{"compound": "HfCl4···cyclo[OSiH2OSiH2OSiH2OSiH2] reactant complex leading to Hf(OSiH2OSiH2OSiH2OSiH2Cl)Cl3 in the gas phase", "system": "singlet; second reactant: a molecular model of a siloxane ring of four Si; surface modeled: silica", "method": "ωB97X-D3(BJ)", "Hf-Cl distance (bond that the reaction breaks) [Å]": 2.34, "Hf-Cl Mayer bond order (bond that the reaction breaks)": 1.08, "Si-O distance (bond that the reaction breaks) [Å]": 1.70, "Si-O Mayer bond order (bond that the reaction breaks)": 0.89, "Hf-O distance (bond that the reaction forms) [Å]": 2.32, "Hf-O Mayer bond order (bond that the reaction forms)": 0.29}
{"compound": "gas-phase reaction HfCpCl3 + SiH(NH2)3 → HfHCpCl2 + SiCl(NH2)3", "system": "second reactant: a molecular model of a hydride on nitride; surface modeled: silicon nitride", "method": "ωB97X-D3(BJ)", "Hf-Cl distance (reacting bond in the first reactant) [Å]": 2.35, "Hf-Cl Mayer bond order (reacting bond in the first reactant)": 1.10, "Hirshfeld charge on the Hf in the first reactant [e]": 0.56, "Si-H distance (reacting bond in the second reactant) [Å]": 1.49, "Si-H Mayer bond order (reacting bond in the second reactant)": 0.95, "Hirshfeld charge on the Si in the second reactant [e]": 0.42}
{"compound": "gas-phase reaction HfCl4 + Si(O)(OSiH3)2 → Hf(OSiCl(OSiH3)2)Cl3", "system": "second reactant: a molecular model of a silanone, which is an Si=O; surface modeled: silica", "method": "ωB97X-D3(BJ)", "Hf-Cl distance (broken bond, in the product) [Å]": 4.90, "Hf-Cl Mayer bond order (broken bond, in the product)": 0.00, "Hf-O distance (new bond in the product) [Å]": 1.92, "Hf-O Mayer bond order (new bond in the product)": 1.07, "Si-Cl distance (new bond in the product) [Å]": 2.02, "Si-Cl Mayer bond order (new bond in the product)": 1.26}
{"compound": "entrance-channel complex of the gas-phase HfCl4 + SiH3 → HfCl3 + SiH3Cl abstraction", "system": "calculated as a doublet", "method": "ωB97X-D3(BJ)", "Hf-Cl distance (bond that the reaction breaks) [Å]": 2.34, "Hf-Cl Mayer bond order (bond that the reaction breaks)": 1.10, "Si-Cl distance (bond that the reaction forms) [Å]": 3.33, "Si-Cl Mayer bond order (bond that the reaction forms)": 0.04}
{"compound": "gaseous HfCl3I", "method": "PBE0-D3(BJ)", "Hf-Cl distance (centre to ligand) [Å]": 2.300, "Hf-I distance (centre to ligand) [Å]": 2.671, "intrinsic atomic orbital charge on the central Hf [e]": 1.12, "Bader charge on the central Hf [e]": 2.33}
{"compound": "gaseous HfCl3(acac)⁺", "system": "doublet, cation of: (acetylacetonato)trichlorohafnium", "method": "ωB97X-D3(BJ)", "Hf-Cl distance (center to ligand) [Å]": 2.305, "shortest Hf-O distance (center to ligand) [Å]": 2.189, "longest Hf-O distance (center to ligand) [Å]": 2.262, "smallest Cl-Hf-Cl angle [degrees]": 103, "largest Cl-Hf-Cl angle [degrees]": 116, "smallest Cl-Hf-O angle [degrees]": 86}
{"compound": "activated complex of the insertion HfCl4(g) + SiF2(g) → Hf(SiClF2)Cl3(g)", "system": "step 1 of 2 along the singlet reaction coordinate", "method": "ωB97X-D3(BJ)", "Hf-Cl distance (bond that the reaction breaks) [Å]": 2.50, "Hf-Cl Mayer bond order (bond that the reaction breaks)": 0.65, "Hf-Si distance (bond that the reaction forms) [Å]": 3.27, "Hf-Si Mayer bond order (bond that the reaction forms)": 0.04, "Si-Cl distance (bond that the reaction forms) [Å]": 2.45, "Si-Cl Mayer bond order (bond that the reaction forms)": 0.55}
{"compound": "gaseous HfCl(NMe2)⁺", "system": "doublet, cation of: chloro(dimethylamido)hafnium", "method": "ωB97X-D3(BJ)", "Hf-Cl distance [Å]": 2.263, "Hf-N distance [Å]": 1.930, "Cl-Hf-N angle [degrees]": 110}
{"compound": "the reactant complex of the gas-phase reaction HfCl4 + C6H5OH → Hf(OC6H5)Cl3 + HCl", "system": "singlet; second reactant: a molecular model of a phenolic hydroxyl; surface modeled: an oxidised carbon mask, or a resist", "method": "ωB97X-D3(BJ)", "Hf-Cl distance (bond that the reaction breaks) [Å]": 2.37, "Hf-Cl Mayer bond order (bond that the reaction breaks)": 0.99, "H-O distance (bond that the reaction breaks) [Å]": 0.97, "H-O Mayer bond order (bond that the reaction breaks)": 0.92, "Hf-O distance (bond that the reaction forms) [Å]": 2.35, "Hf-O Mayer bond order (bond that the reaction forms)": 0.29}
{"compound": "gas-phase reaction HfCl4 + Si(OSiH3)3 → HfCl3 + SiCl(OSiH3)3", "system": "second reactant: a molecular model of an E′ centre, which is a threefold Si with an unpaired electron; surface modeled: silica", "method": "ωB97X-D3(BJ)", "Hf-Cl distance (reacting bond in the first reactant) [Å]": 2.31, "Hf-Cl Mayer bond order (reacting bond in the first reactant)": 1.17, "Hirshfeld charge on the Hf in the first reactant [e]": 0.66}
{"compound": "gaseous HfCl(OEt)", "system": "name: chloro(ethoxo)hafnium", "method": "ωB97X-D3(BJ)", "Hf-Cl distance [Å]": 2.349, "Hf-O distance [Å]": 1.884, "Cl-Hf-O angle [degrees]": 153}
{"compound": "the reactant complex of the gas-phase ligand exchange HfCl4 + Zn(C2H5)2 → Hf(C2H5)Cl3 + Zn(C2H5)Cl", "system": "singlet", "method": "ωB97X-D3(BJ)", "Hf-Cl distance (bond that the reaction breaks) [Å]": 2.39, "Hf-Cl Mayer bond order (bond that the reaction breaks)": 0.95, "Zn-C distance (bond that the reaction breaks) [Å]": 2.05, "Zn-C Mayer bond order (bond that the reaction breaks)": 0.65, "Hf-C distance (bond that the reaction forms) [Å]": 2.51, "Hf-C Mayer bond order (bond that the reaction forms)": 0.41}
{"compound": "gas-phase reaction HfCp2Cl2 + SiH3NHSiH3 → Hf(N(SiH3)2)Cp2Cl + HCl", "system": "second reactant: a molecular model of an imide bridge; surface modeled: silicon nitride", "method": "ωB97X-D3(BJ)", "Hf-Cl distance (reacting bond in the first reactant) [Å]": 2.41, "Hf-Cl Mayer bond order (reacting bond in the first reactant)": 1.03, "Hirshfeld charge on the Hf in the first reactant [e]": 0.51, "H-N distance (reacting bond in the second reactant) [Å]": 1.01, "H-N Mayer bond order (reacting bond in the second reactant)": 0.91}